First-principles data

crystal, symmetry, system, functional, result
tetragonal TiNbMoZn, #99, -, SevenNet-l3i5 (machine-learned potential), arithmetic mean of the Voigt and Reuss shear moduli 25.45 GPa; VRH-averaged elastic modulus E 72.38 GPa; elastic constant C11 191.2 GPa; elastic constant C12 148.1 GPa; elastic constant C13 139.8 GPa; elastic constant C33 165.7 GPa
Sr2ZnPAs, -, "(100) film, about 14 Å thick (on the ordered crystal's own axes), with N for the outermost P", HSE12+SOC, electron affinity χ 1.8 eV
Pd2AuGa2, P4/mbm, "Cu substituting for Au, 1 in 6", HSE06, D(E) averaged from about 0.4 eV below to about 0.4 eV above E_F 0.231 states/eV per atom
VW3B8, P6/mmm, -, r²SCAN, V/N 9 Å3/atom